First-principles data

At the r²SCAN level, amorphous indium aluminum zinc oxide (In:Al:Zn = 3:1:2 in atomic ratio) with interstitial hydrogen (charge +1, hydroxyl O bonded to In at 2.25, 2.26 and 2.26 Å, next O at 2.06 Å from H) (remark: a learned potential made the glass; this method's wavenumbers just missed their lab check) shows a harmonic O-H stretching frequency of 3437 1/cm, a bond length d(O-H) of 0.983 Å and a Bader net charge on hydrogen of 0.61 e. At the r²SCAN level, a-In-Al-O (In:Al = 2:1) containing an H_i defect (charge +1, hydroxyl O bonded to In at 2.34, 2.37 and 2.49 Å, next O at 2.03 Å from H) (remark: a learned potential made the glass; this method's wavenumbers just missed their lab check) shows a harmonic O-H stretching frequency of 3641 1/cm, a bond length d(O-H) of 0.971 Å and a Bader net charge on hydrogen of 0.56 e. At the r²SCAN level, a-In-Hf-O (In:Hf = 5:1) containing an H_i defect (charge +1, as a hydroxyl whose O is bonded to In at 2.19 Å, In at 2.21 Å, In at 2.40 Å, In at 2.64 Å, with the next O 1.61 Å from H) (remark: a learned potential made the glass; this method's wavenumbers just missed their lab check) shows a harmonic O-H stretching frequency of 2969 1/cm, a bond length d(O-H) of 1.003 Å and a Bader net charge on hydrogen of 0.61 e.